Calculated properties

compound, functional, remark, conduction offset (film less substrate) [eV]
GeS (100) [Pnma]/Bi2O3 (010) [P2_1/c] heterostructure, r2SCAN+rVV10 with HSE06 band edges, this method missed its lab check, 0.71
Na2Se (111) [Fm-3m]/PbS (111) [Fm-3m] heterostructure, r2SCAN+rVV10 with HSE06 band edges, this method missed its lab check, 1.37
I4/mmm Ba4As2O(001) on C2/c BiVO4(010), r2SCAN+rVV10 with HSE06 band edges, this method missed its lab check, 0.64
Si (100) [Fd-3m]/PbS (100) [Fm-3m] heterostructure, r2SCAN+rVV10 with HSE06 band edges, this method missed its lab check, 0.58
BaB2O4 (11-20) [R3c]/Bi2Te2S (0001) [R-3m] heterostructure, r2SCAN+rVV10 with HSE06 band edges, this method missed its lab check, 4.61
CsPbCl3 (110) [Pm-3m]/CdS (110) [F-43m] heterostructure, r2SCAN+rVV10 with HSE06 band edges, this method missed its lab check, -0.16
La2O3 (0001) [P-3m1]/PbClF (001) [P4/nmm] heterostructure, r2SCAN+rVV10 with HSE06 band edges, this method missed its lab check, 1.77
BiVO4 (010) [C2/c]/Ge2Sb2Te5 (0001) [P-3m1] heterostructure, r2SCAN+rVV10 with HSE06 band edges, this method missed its lab check, -0.08